Simulation summary

α-cristobalite SiO2(101) with 4.9 single silanols per nm², band of the Si-O stretch of OH bonded to Si (mixed with the motion of the slab's own bonds; the higher in wavenumber of 2 such; 2 modes per cell) at the reacting site after the step O-SiMe3* + ZrCl4 → O-ZrCl3* + SiMe3Cl (earlier: SiMe3(NMe2) binds at O-H and loses NMe2 as HNMe2), 1.6 nm² cell / r2SCAN+rVV10 (remark: such values missed their lab check in r2SCAN+rVV10; the product may have lower forms) / harmonic vibrational frequency of the band's lowest mode 970 cm-1 / ν̃_harm of the band's highest-wavenumber component 986 cm-1
bare (110)-oriented Mo, band of the in-plane vibration of H bonded to three Mo (mixed with the up-and-down vibration of H bonded to three Mo; 2 modes per cell) at the reacting site after the step OH* → O* + H* (earlier: OH is adsorbed alone), 1.1 nm² cell / r2SCAN+rVV10 (remark: such values missed their lab check in r2SCAN+rVV10; the product may have lower forms) / harmonic vibrational frequency of the band's lowest mode 788 cm-1 / ν̃_harm of the band's highest-wavenumber component 820 cm-1
bare Si(100), with buckled dimers (p(2×2)), band of the rock of CH3 bonded to N (mixed with the antisymmetric N-C stretch of CH3 bonded to N; the 3rd highest in wavenumber of 3 such; 2 modes per cell) at the reacting site after the step HfCp(NMe2)3 → Hf(C5H5)(NMe2)2* + NMe2*, 1.2 nm² cell / r2SCAN+rVV10 (remark: the product may have lower forms) / harmonic vibrational frequency of the band's lowest mode 1062 cm-1 / ν̃_harm of the band's highest-wavenumber component 1067 cm-1
β-Si3N4(0001) with 6.0 NH2 and 6.0 NH per nm², band of the skeletal bend at Mo bonded to four N (mixed with the skeletal bend at N bonded to two C and Mo; 2 modes per cell) at the reacting site after the step N-H* + Mo(NtBu)2(NMe2)2 → N-Mo(NtBu)2(NMe2)* + HNMe2, 1.5 nm² cell / r2SCAN+rVV10 (remark: such values missed their lab check in r2SCAN+rVV10; the product may have lower forms; less sure, as it couples to atoms that were held) / harmonic vibrational frequency of the band's lowest mode 320 cm-1 / ν̃_harm of the band's highest-wavenumber component 341 cm-1
monoclinic HfO2(001) after amination, bearing bridging NH2 at 3.8 nm⁻² and bridging OH at 3.8 nm⁻², band of the bend of OH bonded to two Hf (the 3rd highest in wavenumber of 3 such; 2 modes per cell) at the reacting site after the step N-H* + MoO2Cl2 → N-MoO2Cl* + HCl, 1.1 nm² cell / r2SCAN+rVV10 (remark: such values missed their lab check in r2SCAN+rVV10; the product may have lower forms) / harmonic vibrational frequency of the band's lowest mode 852 cm-1 / ν̃_harm of the band's highest-wavenumber component 886 cm-1
hydrogen-terminated germanium (111) with one hydrogen atom on every surface atom, band of the antisymmetric C-H stretch of CH3 bonded to Si (6 modes per cell) at the reacting site after the step Ge-H* + SiMe3(NMe2) → Ge-SiMe3* + HNMe2, 1.2 nm² cell / r2SCAN+rVV10 (remark: the product may have lower forms) / harmonic vibrational frequency of the band's lowest mode 3086 cm-1 / ν̃_harm of the band's highest-wavenumber component 3110 cm-1
bare (111)-oriented Ir, band of the bend of CH bonded to two C and Ir (the 5th highest in wavenumber of 5 such; 3 modes per cell) at the reacting site after the step RuCp2 → Ru(C5H5)* + C5H5*, 1.0 nm² cell / r2SCAN+rVV10 (remark: such values missed their lab check in r2SCAN+rVV10; the product may have lower forms) / harmonic vibrational frequency of the band's lowest mode 831 cm-1 / ν̃_harm of the band's highest-wavenumber component 860 cm-1